How well do first-principles methods describe Mg3MnH7 (P63/mmc)?

### Density
| source | value | notes |
|---|---|---|
| lab | 2.3 g/cm³ | - |
| r²SCAN | 2.35 g/cm³ | calculated |